Calculated properties

Formula  System  Method  Result
the reactant complex of the gas-phase ligand exchange WCl5 + SiH2I2 → WCl4I + SiH2ClI  doublet  ωB97X-D3(BJ)  Si-Cl distance (bond that the reaction forms) 3.25 Å; Si-Cl Mayer bond order (bond that the reaction forms) 0.07
gaseous SiCl(SH)⁻  doublet, anion of: chloro(sulfanyl)silicon  ωB97X-D3(BJ)  Si-Cl distance 2.229 Å; Si-S distance 2.239 Å; Cl-Si-S angle 99 degrees
SiCl2(OH)–Cl species in the aqueous phase  unreacted, with the bond to be attacked shown as a dash  B3LYP-D4/C-PCM  Si-Cl distance (bond to the leaving group) 2.039 Å
transition state of the gas-phase reaction SiCl3(CH2CH2CH3) + SiH3NHSiH3 → SiCl2(N(SiH3)2)(CH2CH2CH3) + HCl  singlet path; second reactant: a molecular model of an imide bridge; surface modeled: silicon nitride  ωB97X-D3(BJ)  Si-Cl distance (breaking bond) 2.82 Å; Si-Cl Mayer bond order (breaking bond) 0.35; H-N distance (breaking bond) 1.09 Å; H-N Mayer bond order (breaking bond) 0.67; Si-N distance (forming bond) 1.82 Å; Si-N Mayer bond order (forming bond) 0.89
the gas-phase reaction SiCl(CH3)3 + Si(NH2)3 → Si(CH3)3 + SiCl(NH2)3  second reactant: a molecular model of a K centre, which is a threefold Si with an unpaired electron; surface modeled: silicon nitride  ωB97X-D3(BJ)  Si-Cl distance (reacting bond in the first reactant) 2.08 Å; Si-Cl Mayer bond order (reacting bond in the first reactant) 1.09; Hirshfeld charge on the Si in the first reactant 0.39 e
the transition state of the gas-phase ligand exchange HfCl4 + SiH3N(CH3)2 → Hf(N(CH3)2)Cl3 + SiH3Cl  singlet path  ωB97X-D3(BJ)  Si-Cl distance (forming bond) 2.15 Å; Si-Cl Mayer bond order (forming bond) 0.86
gas-phase ligand-exchange TS for CuCl + SiH(CH3)3 → CuH + SiCl(CH3)3  singlet PES  ωB97X-D3(BJ)  Si-Cl distance (forming bond) 2.70 Å; Si-Cl Mayer bond order (forming bond) 0.31